First-principles data

Formula & System & Theory & Remark & Result \\
\hline
gaseous MoF2Cl3 & name: trichlorodifluoromolybdenum & ωB97X-D3(BJ) & - & zero-point energy 0.246 eV; lowest harmonic wavenumber 86 cm-1; highest harmonic wavenumber 741 cm-1 \\
gaseous TiHF3 & name: trifluorohydridotitanium & ωB97X-D3(BJ) & - & zero-point energy 0.371 eV; lowest harmonic wavenumber 195 cm-1; highest harmonic wavenumber 1878 cm-1 \\
gaseous InBr3(NCMe)⁺ & doublet, cation of: (acetonitrile)tribromoindium & ωB97X-D3(BJ) & - & zero-point energy 1.348 eV \\
gaseous MnI(CO)5 & name: pentacarbonyliodomanganese & ωB97X-D3(BJ) & - & zero-point energy 1.211 eV \\
gaseous GeH(CF3)⁺ & doublet, cation of: hydrido(trifluoromethyl)germanium & ωB97X-D3(BJ) & - & zero-point energy 0.539 eV; lowest harmonic wavenumber 116 cm-1; highest harmonic wavenumber 2090 cm-1 \\
gaseous CoF(CO)⁻ & doublet, anion of: carbonylfluorocobalt & ωB97X-D3(BJ) & - & zero-point energy 0.266 eV; lowest harmonic wavenumber 108 cm-1; highest harmonic wavenumber 1937 cm-1 \\
gaseous AlMe3(PH3)⁺ & doublet, cation of: trimethyl(phosphine)aluminium & ωB97X-D3(BJ) & - & zero-point energy 3.608 eV \\
gaseous OsO⁻ & quartet, anion of: osmium monoxide & ωB97X-D3(BJ) & - & zero-point energy 0.059 eV; harmonic wavenumber 951 cm-1 \\
gaseous HfCl3(OMe)⁻ & doublet, anion of: trichloro(methoxo)hafnium & ωB97X-D3(BJ) & - & zero-point energy 1.202 eV \\
gaseous Rh(MeCp)2 & name: bis(methylcyclopentadienyl)rhodium & ωB97X-D3(BJ) & - & zero-point energy 6.076 eV \\
gaseous SiCl2(PH3) & name: dichloro(phosphine)silicon & ωB97X-D3(BJ) & - & zero-point energy 0.840 eV; lowest harmonic wavenumber 83 cm-1; highest harmonic wavenumber 2545 cm-1 \\
gaseous Ga(Me-amd)⁺ & doublet, cation of: (N,N'-dimethylacetamidinato)gallium & ωB97X-D3(BJ) & - & zero-point energy 3.593 eV \\
gaseous Pt(CO)2(CNMe)⁻ & doublet, anion of: dicarbonyl(methyl isocyanide)platinum & ωB97X-D3(BJ) & - & zero-point energy 1.684 eV \\
gaseous Co(SiCl3)(CO) & name: carbonyl(trichlorosilyl)cobalt & ωB97X-D3(BJ) & - & zero-point energy 0.378 eV; lowest harmonic wavenumber 36 cm-1; highest harmonic wavenumber 2217 cm-1 \\
gaseous SnHI2⁻ & singlet, anion of: hydridodiiodotin & ωB97X-D3(BJ) & - & zero-point energy 0.195 eV \\
gaseous Fe(PF3)⁺ & quartet, cation of: (trifluorophosphine)iron & ωB97X-D3(BJ) & - & zero-point energy 0.290 eV; lowest harmonic wavenumber 144 cm-1; highest harmonic wavenumber 990 cm-1 \\
gaseous SiCl2(SMe2) & name: dichloro(dimethyl sulfide)silicon & ωB97X-D3(BJ) & - & zero-point energy 2.227 eV \\
gaseous Ta(NtBu)H2⁻ & triplet, anion of: (tert-butylimido)dihydridotantalum & ωB97X-D3(BJ) & a ground state's spin is unsure & zero-point energy 3.667 eV \\
gaseous SiFClI⁺ & singlet, cation of: chlorofluoroiodosilyl radical & ωB97X-D3(BJ) & - & zero-point energy 0.172 eV \\
gaseous PMe & name: methylphosphorus & ωB97X-D3(BJ) & - & zero-point energy 0.981 eV; lowest harmonic wavenumber 724 cm-1; highest harmonic wavenumber 3124 cm-1 \\
gaseous IrI2⁺ & triplet, cation of: iridium diiodide & ωB97X-D3(BJ) & a ground state's spin is unsure & zero-point energy 0.037 eV \\
gaseous Si(CF3)3 & name: tris(trifluoromethyl)silicon & ωB97X-D3(BJ) & - & zero-point energy 1.182 eV \\
gaseous In(OAc)3⁻ & doublet, anion of: tris(acetato)indium & ωB97X-D3(BJ) & - & zero-point energy 4.143 eV \\
gaseous FeBr2(CO)4⁻ & doublet, anion of: dibromotetracarbonyliron & ωB97X-D3(BJ) & - & zero-point energy 0.958 eV \\